[vdW-DF-C09] Al2Ga6S3Se5 (P3m1), +3% biaxial strain in the (0001) plane, other dimensions held: calculated E_gap = 0.9 eV
[r²SCAN] Al6MoRu2 (Fmmm): maximum first-shell bond length around molybdenum = 3.192 Å